{"formula": "Rb4GaNbF12", "sg": "P-3m1", "case": "on the lattice of Rb4GaVF12", "xc": "HSE06", "calculated Eg^dir [eV]": 5.188}
{"formula": "trigonal ordered Si0.5Sn0.5", "sg": "P-3m1", "xc": "rSCAN", "atomic volume [Å^3/atom]": 26.9}
{"formula": "tetragonal YbZrWO6", "sg": "P4mm", "xc": "PBE", "atomic volume [Å^3/atom]": 14.0}
{"formula": "monoclinic ordered GeS0.25Se0.25Te0.5", "sg": "C2/m", "xc": "LDA", "minimum first-shell distance around Se [Å]": 2.771, "longest Se–neighbour distance in the first coordination sphere [Å]": 2.775}